First-principles data

According to PBE, Ga3AsSb2 (space group #156) (ε_[1-100] = +3.6%, uniaxial) has a density of states within about 0.2 eV of the Fermi level of 0.032 states/eV per atom.

At the PBEsol level, hafnium zirconium titanium nitride (HfZrTiN3) (space group #156) (ε_[11-20] = +0.8%, uniaxial) shows a volume of 11 Å³/atom.

According to PBE, the Mn-Fe-Co compound MnFeCo2 (space group #35) has a net magnetic moment of 1.9 μB/atom.

At the PBE level, NaHSeO4 (space group #14) (remark: doubtful) shows a hole mass (harmonic mean over directions) of 7.431 m_e.